LaSe2 [Immm], +2.25% biaxial strain in the (010) plane, other dimensions held / optB88-vdW / ΔE vs. the undeformed cell 8.678 meV/atom / mean in-plane normal stress in the tension-positive convention 2.022 GPa
AlCo6P4 [P-6m2] / DFT-r2SCAN / E_f -0.46 eV per atom
HgMgS2 [R3m], at 4 GPa / DFT-HSE06 / computed Eg 1.80 eV
C4HfNb3 [Cmmm] / HISS / elastic Debye temperature θD 749.0 K
AcN4PZn2 [I-42m], +2.25% biaxial strain in the (100) plane / DFT-r2SCAN / static dielectric constant ε0 17.5
AuCrPd4 [Pmmm] / PET-OMat-S (machine-learned potential) / volume per atom 15.5 A^3/atom
AgAlGaLiS4 [I-4] / DFT-r2SCAN / volume per atom 20.5 A^3/atom
Li4S4Zr [I-42m] / DFT-PBEsol (remark: without LO-TO splitting) / top zone-centre optical mode 461 cm-1
RbScTe2 [P6_3/mmc], +0.8% biaxial strain in the (0001) plane / DFT-r2SCAN / (0001) out-of-plane strain -0.513 %
BeTe2Zn [P-4m2] / DFT-r2SCAN / max. Γ phonon freq. (computed cell) 462.4 cm-1 / alloy formation enthalpy from the F-43m parent compounds ZnTe and BeTe 19.59 meV/atom
Ba2BiO6Sc [R-3] / DFT-PBEsol / static dielectric constant ε0 29.3
Cs2PbF6 [P-3m1] / vdW-DF3-opt2 (remark: doubtful) / reciprocal of the direction-averaged inverse hole effective mass 8.230 m_0
Al2LuO6Y [R-3] / DD-RSH-CAM / computed Eg 8.10 eV
AgCd2AlTe4 [I-42m] / r²SCAN+D3(BJ)-ATM / computed Eg 1.39 eV
AlN2Sc [P3m1], -2.25% uniaxial strain along [11-20] / DFT-HSE06 / computed direct band gap 4.335 eV
PtSiTi [P6_3mc], on the lattice of TiCoSi / r²SCAN-L / electronic DOS in a window of about ±0.2 eV centered on the Fermi energy 0.347 states/eV per atom